Calculated properties

## monoclinic Cd$_6$S$_5$Se (Cm, monoclinic), +3% biaxial strain in (001), no Poisson relaxation
GGA-PBEsol results
remark: doubtful
ΔE vs. the undeformed cell: 15.93 meV atom⁻¹

## trigonal HfTiS$_4$ (P$\bar{3}$m1, trigonal), +2% (0001) biaxial strain
MACE-MPA-0+D3(BJ) (machine-learned potential) results
ΔE vs. the undeformed cell: 8.564 meV atom⁻¹
average in-plane stress (tensile positive): 3.242 GPa

## orthorhombic Ba$_3$ZrTi$_2$O$_9$ (Pmm2, orthorhombic), +1% uniaxial strain parallel to [001]
GGA-PBEsol results
ΔE vs. the undeformed cell: 0.526 meV atom⁻¹
uniaxial stress (tension positive): 1.487 GPa

## hexagonal K$_5$AgS$_3$ (P$\bar{6}$2m, hexagonal), +0.5% (0001) biaxial strain
GGA-PBE results
ΔE vs. the undeformed cell: -0.021 meV atom⁻¹
average in-plane stress (tensile positive): 0.273 GPa

## rhombohedral Sb$_2$SeTe$_2$ (R3m, rhombohedral), +0.5% uniaxial strain parallel to [1$\bar{1}$00]
PBE+D3(BJ) results
ΔE vs. the undeformed cell: 0.123 meV atom⁻¹
uniaxial stress (tension positive): 0.293 GPa

## trigonal GeBi$_3$SbTe$_7$ (P3m1, trigonal), -4.5% (0001) biaxial strain
rev-vdW-DF2 results
ΔE vs. the undeformed cell: 30.07 meV atom⁻¹
average in-plane stress (tensile positive): -3.384 GPa

## trigonal Zn$_3$SSe$_2$ (P3m1, trigonal), +1% uniaxial strain parallel to [1$\bar{1}$00]
Stillinger-Weber (force field) results
ΔE vs. the undeformed cell: 0.556 meV atom⁻¹
uniaxial stress (tension positive): 0.769 GPa

## cubic Al$_3$GaBi$_4$ (P$\bar{4}$3m, cubic), +0.5% (001) biaxial strain
GGA-PBE results
ΔE vs. the undeformed cell: 0.277 meV atom⁻¹
average in-plane stress (tensile positive): 0.275 GPa